Simulation summary

NiSi (nickel monosilicide), film, in (001) orientation,, ~11 Å thick, outermost Ni replaced by Pt by optB86b-vdW → near-Fermi-level density of states (DOS, window half-width ≈ 0.2 eV) 0.326 states/eV per atom
PdPt intermetallic (P4/nmm, no. 129) by LDA → near-Fermi-level density of states (DOS, window half-width ≈ 0.2 eV) 1.868 states/eV per atom
TaNb3N4 (Imm2), (100) surface, 5.9 Å film by PBE → near-Fermi-level density of states (DOS, window half-width ≈ 0.2 eV) 0.674 states/eV per atom
palladium nickel germanide PdNiGe$_{2}$ (Pmc2$_{1}$, no. 26), (010) face, 12.0-Å-thick slab by PBEsol → near-Fermi-level density of states (DOS, window half-width ≈ 0.2 eV) 0.457 states/eV per atom
1T-iridium ditelluride (10-10), 3.4-Å-thick slab by PBE → near-Fermi-level density of states (DOS, window half-width ≈ 0.2 eV) 1.268 states/eV per atom
CoCu intermetallic (P-6m2, no. 187), (11-20) face, 8.6-Å-thick slab by PBEsol → near-Fermi-level density of states (DOS, window half-width ≈ 0.2 eV) 1.053 states/eV per atom, near-E$_{F}$ spin polarization -73.41 %, maximum local spin moment 1.802 Bohr magnetons
MnSe (manganese(II) selenide), film, in (001) orientation,, thickness ≈ 10 Å by PBE → near-Fermi-level density of states (DOS, window half-width ≈ 0.2 eV) 0.751 states/eV per atom, near-E$_{F}$ spin polarization -23.41 %, maximum local spin moment 3.811 Bohr magnetons
zirconium titanium selenide ZrTiSe$_{4}$ (P2/m, no. 10), 2D slab, 2 ML by LDA (remark: doubtful) → near-Fermi-level density of states (DOS, window half-width ≈ 0.2 eV) 0.179 states/eV per atom
W2MoSi6 (C2/m), (110) surface, 8.5 Å film by WC+SOC → near-Fermi-level density of states (DOS, window half-width ≈ 0.2 eV) 0.386 states/eV per atom
1T-titanium diselenide, 2D slab, 3 ML by r2SCAN+rVV10 → near-Fermi-level density of states (DOS, window half-width ≈ 0.2 eV) 0.199 states/eV per atom
indium gallium telluride In$_{2}$GaTe$_{3}$ (Immm, no. 71), (100) face, 8.7-Å-thick slab by PW91 → near-Fermi-level density of states (DOS, window half-width ≈ 0.2 eV) 0.465 states/eV per atom
GeNiSi (110) (F-43m, no. 216), 9.8-Å-thick slab by PBEsol → near-Fermi-level density of states (DOS, window half-width ≈ 0.2 eV) 0.337 states/eV per atom
TiWCP (11-20) (R3m, no. 160), 4.7-Å-thick slab by r²SCAN → near-Fermi-level density of states (DOS, window half-width ≈ 0.2 eV) 0.518 states/eV per atom
CrSbS$_{3}$ (chromium antimony trisulfide) (P3m1, no. 156), 2D slab, 1-layer-thick film by rev-vdW-DF2 → near-Fermi-level density of states (DOS, window half-width ≈ 0.2 eV) 0.462 states/eV per atom, near-E$_{F}$ spin polarization 92.97 %, maximum local spin moment 2.874 Bohr magnetons
NiCu$_{4}$ intermetallic (C2/m, no. 12), (100) face, 10.7-Å-thick slab by LDA (VWN) → near-Fermi-level density of states (DOS, window half-width ≈ 0.2 eV) 0.482 states/eV per atom
titanium tin selenide TiSnSe$_{4}$ (C2/m, no. 12) by PW91 → near-Fermi-level density of states (DOS, window half-width ≈ 0.2 eV) 0.347 states/eV per atom
Tl (thallium metal) (P6$_{3}$/mmc, no. 194), (11-20) face, 10.3-Å-thick slab by r²SCAN (remark: doubtful) → near-Fermi-level density of states (DOS, window half-width ≈ 0.2 eV) 0.522 states/eV per atom
Ru (ruthenium metal), film, in (0001) orientation,, ~11 Å thick, outermost Ru replaced by Ir by PBE → near-Fermi-level density of states (DOS, window half-width ≈ 0.2 eV) 1.105 states/eV per atom
zirconium titanium niobium nitride ZrTiNbN$_{3}$ (Imm2, no. 44), (010) face, 6.6-Å-thick slab by PBE → near-Fermi-level density of states (DOS, window half-width ≈ 0.2 eV) 0.397 states/eV per atom
Si$_{2}$C (disilicon carbide) (C222$_{1}$, no. 20), (010) face, 11.0-Å-thick slab by BLYP (remark: doubtful: the cells may differ in a second way, such as a distortion that only some of them made, so their differences needn't come from the stated change) → near-Fermi-level density of states (DOS, window half-width ≈ 0.2 eV) 0.214 states/eV per atom
ZrSnS$_{2}$Se$_{2}$ (Pm, no. 6), 2D slab, 2 ML by optB88-vdW → near-Fermi-level density of states (DOS, window half-width ≈ 0.2 eV) 0.179 states/eV per atom
TaWN2 (Pmc21) by PBE → near-Fermi-level density of states (DOS, window half-width ≈ 0.2 eV) 0.410 states/eV per atom
CrSi (chromium monosilicide) (P2$_{1}$3, no. 198) by LDA → near-Fermi-level density of states (DOS, window half-width ≈ 0.2 eV) 1.094 states/eV per atom, maximum local spin moment 0.000 Bohr magnetons
hafnium tantalum nitride HfTaN$_{2}$ (P-6m2, no. 187), (11-20) face, 4.5-Å-thick slab by PBEsol → near-Fermi-level density of states (DOS, window half-width ≈ 0.2 eV) 0.711 states/eV per atom